[HSE] pseudomorphic Si/Si₀.₇₅Ge₀.₂₅(001), Si atom (bonded to 1 H at 1.60 Å and 3 Si at 2.34 to 2.35 Å; bonded to the added H; 0.4 Å into the Si from the interface) at interstitial H (charge +1; 1.3 Å into the Si from the interface) in a stack (remark: one small model of the interface): intrinsic-atomic-orbital (IAO) charge of Si (ground state) = 0.23 e
[HSE] Si₀.₇₅Ge₀.₂₅(001) channel strained to Si with HfO₂/SiO₂ as gate dielectric, Si atom (bonded to 1 O at 1.66 Å and 3 Si at 2.38 to 2.47 Å; 2.0 Å from the defect's centre; 0.4 Å into the Si0.75Ge0.25 from the Si0.75Ge0.25/SiO2 interface at the channel's upper face) at an O vacancy with added F (charge -1; 0.6 Å into the amorphous SiO2 from the Si0.75Ge0.25/SiO2 interface at the channel's upper face) in a stack (remark: one small model of the interface; the alloy is an ordered stand-in): intrinsic-atomic-orbital (IAO) charge of Si (ground state) = 0.52 e
[HSE] heteroepitaxial Si₀.₅Ge₀.₅ on Si(001) constrained to the substrate's in-plane lattice constant, Si atom (bonded to 3 Si at 2.35 to 2.49 Å; 2.1 Å from the defect's centre; 0.6 Å into the Si from the interface) at a Si vacancy (charge 0; 2.0 Å into the Si from the interface) in a stack (remark: one small model of the interface): intrinsic-atomic-orbital (IAO) charge of Si (ground state) = -0.03 e
[HSE] Al2O3 on Si(001), Si atom (bonded to 1 F at 1.60 Å, 1 O at 1.65 Å and 2 Si at 2.31 to 2.33 Å; bonded to the added F; 0.8 Å into the Si from the interface) at a Si dangling bond (backed by two Si and one O) with added F (charge 0; 0.2 Å into the Si from the interface) in a stack (remark: one small model of the interface): intrinsic-atomic-orbital (IAO) charge of Si (ground state) = 1.11 e
[HSE] SiO₂/Si(001) stack, Si atom (bonded to 4 Si at 2.33 to 2.35 Å; 2.6 Å from the defect's centre; 6.4 Å into the Si from the other interface) at interstitial H (charge -1; 8.9 Å into the Si from the interface) in a stack (remark: one small model of the interface): intrinsic-atomic-orbital (IAO) charge of Si (ground state) = -0.01 e
[HSE] Si₃N₄ on the polar planes of Al₀.₂₅Ga₀.₇₅N, Si atom (bonded to 3 N at 1.76 to 1.83 Å and 1 Si at 2.58 Å; 1.3 Å from the defect's centre; 3.3 Å into the amorphous Si3N4 from the interface at the N face (000-1) of Al0.25Ga0.75N) at an N vacancy (charge +1; 4.0 Å into the amorphous Si3N4 from the interface at the N face (000-1) of Al0.25Ga0.75N) in a stack (remark: one small model of the interface): intrinsic-atomic-orbital (IAO) charge of Si (ground state) = 0.91 e
[HSE] ZrO₂/SiO₂ gate stack on Si(001), Si atom (bonded to 3 O at 1.62 to 1.66 Å and 1 Si at 2.51 Å; 1.2 Å from the defect's centre; 2.5 Å into the amorphous SiO2 from the Si/SiO2 interface at the channel's upper face) at an O vacancy (charge 0; 2.2 Å into the amorphous SiO2 from the Si/SiO2 interface at the channel's upper face) in a stack (remark: one small model of the interface): intrinsic-atomic-orbital (IAO) charge of Si (ground state) = 1.39 e
[HSE] Si₃N₄ with an overlayer of SiO₂, Si atom (bonded to 3 O at 1.65 to 1.67 Å and 1 Si at 2.38 Å; 1.4 Å from the defect's centre; 1.6 Å into the amorphous SiO2 from the interface) at an O vacancy (charge 0; 0.4 Å into the amorphous SiO2 from the interface) in a stack (remark: one small model of the interface): intrinsic-atomic-orbital (IAO) charge of Si (ground state) = 1.42 e
[HSE] Si(001)-supported HfO₂/SiO₂ containing La dopants, Si atom (bonded to 1 F at 1.59 Å, 1 O at 1.64 Å and 2 Si at 2.36 Å; bonded to the added F; 0.5 Å into the Si from the Si/SiO2 interface at the channel's lower face) at a Si dangling bond (backed by two Si and one O) with added F (charge 0; 0.2 Å into the amorphous SiO2 from the Si/SiO2 interface at the channel's lower face) in a stack (remark: one small model of the interface): intrinsic-atomic-orbital (IAO) charge of Si (ground state) = 1.16 e